Q: What does r2SCAN meta-GGA give for Ag$_{3}$Zn$_{3}$In (P6$_{3}$/m)?
A: The 400–700 nm absorption cross section per volume of a sphere in water in the small-particle limit is 11 μm²/μm³ and the 700–1350 nm absorption cross section per volume of a sphere in water in the small-particle limit is 3.1 μm²/μm³.

Q: What does r2SCAN meta-GGA give for As2CuYZn (P3m1)?
A: The band-gap shift per unit pressure is -23.5 meV/GPa, the calculated bandgap volume deformation potential α$_{V}$ is 2.04 eV, the calculated V(∂E$_{g}$^dir/∂V) is -1.45 eV and the modulus of hydrostatic compression is 86.8 GPa.

Q: What does HSE06 hybrid DFT give for LiV(HPO$_{4}$)$_{2}$ (P2$_{1}$2$_{1}$2)?
A: The max. abs. magnetic moment per V atom (within atomic spheres) is 1.56 μ_B.

Task: estimate the r2SCAN+rVV10 result for Ag$_{2}$HgCl$_{4}$ (I$\bar{4}$2m).
Answer: volume per atom 26.3 Å³ per atom

Q: What does r2SCAN meta-GGA give for VFe4Ga (Cmmm)?
A: The R(450 nm) is 55 %, the R(550 nm) is 54 %, the R(633 nm) is 55 % and the R(650 nm) is 55 %.

Task: estimate the r2SCAN meta-GGA result for LaVSn (P4/nmm).
Answer: largest local spin moment inside an integration sphere 2.80 μ_B

Task: estimate the r2SCAN shifted to the HSE06 gap result for Fe$_{2}$TiSi (Fm$\bar{3}$m).
Answer: direct optical absorption coefficient α at λ = 589 nm 1.2 per μm and ideal solar cell efficiency η (thickness L = 0.5 μm, direct absorption) 18.4 %

Task: estimate the r2SCAN meta-GGA result for Ti$_{5}$Mn$_{2}$Ga (I4/mmm).
Answer: real part of the dielectric function at 633 nm 6.6 and dielectric loss factor ε″ at 633 nm wavelength 26

Task: estimate the r2SCAN meta-GGA result for ErIr3B2 (P6/mmm).
Answer: real part of the dielectric function at 633 nm 8.7 and dielectric loss factor ε″ at 633 nm wavelength 16

Task: estimate the r2SCAN meta-GGA result for MnIrPtAl (I$\bar{4}$m2).
Answer: average Bader volume of Mn 9.6 Å³, average Bader volume of Ir 21.3 Å³, average Bader volume of Pt 20.6 Å³ and average Bader volume of Al 5.0 Å³

Task: estimate the r2SCAN+rVV10 result for BaLaCuTe3 (P21/m).
Answer: number of electrons in occupied 5p states per Ba atom 6.0, centre of gravity of the occupied Ba 5p states with respect to the top of the valence band -13.55 eV, number of electrons in occupied 5d states per La atom 1.9, number of electrons in occupied 4f states per La atom 0.2, centre of gravity of the occupied La 4f states with respect to the top of the valence band -1.47 eV and number of electrons in occupied 3d states per Cu atom 9.9

Task: estimate the r2SCAN meta-GGA result for Ba$_{3}$CaGe$_{2}$ (Ibam).
Answer: magnitude of C$_{Q}$(Ge) 9.85 MHz and highest-frequency Ge NQR line 1.61 MHz

Q: What does HSE06 hybrid DFT give for AlCr5Se8 (F-43m)?
A: The calculated E$_{g}$^dir is 1.27 eV.

Q: What does r2SCAN meta-GGA give for LaSc$_{2}$Se$_{4}$ (Cmcm)?
A: The L* (CIELAB colour) is 54, the redness (a*) is -1, the CIE 1976 b* coordinate is -12 and the chroma C* is 12.

Q: What does r2SCAN meta-GGA give for Ca2Pt6P (C2/m)?
A: The minimum platinum–phosphorus bond distance d$_{min}$ is 2.35 Å and the minimum calcium–platinum bond distance d$_{min}$ is 2.91 Å.

Task: estimate the r2SCAN meta-GGA result for HfTiN$_{2}$ (I4$_{1}$/amd).
Answer: width of the hyperbolic frequency range 0.00 eV and average interband ε₂ between 800 and 2500 nm 14